adsorbed W(CH3)2 on W(110) was studied in rev-vdW-DF2, where its shortest adsorbate-surface W-W bond length equals 2.51 angstrom, its smallest bond length between C of the adsorbate and W of the surface equals 2.45 angstrom, its smallest bond length between H of the adsorbate and W of the surface equals 2.13 angstrom, its intra-adsorbate W–C bond length equals 2.19 angstrom and its length of the longest C-H bond within the adsorbed species equals 1.15 angstrom. W(CH3C(CH2)(CH3)N)((CH3)3CN)(N(CH3)2)2 adsorbed on Si-terminated tetragonal WSi2(112) was studied in rev-vdW-DF2, where its shortest adsorbate-surface W-W bond length equals 2.69 angstrom, its smallest bond length between W of the adsorbate and Si of the surface equals 2.78 angstrom, its smallest bond length between C of the adsorbate and Si of the surface equals 1.93 angstrom, its smallest bond length between N of the adsorbate and Si of the surface equals 1.75 angstrom, its d_max(C-C) within the adsorbate equals 1.56 angstrom and its length of the longest W-N bond within the adsorbed species equals 2.50 angstrom.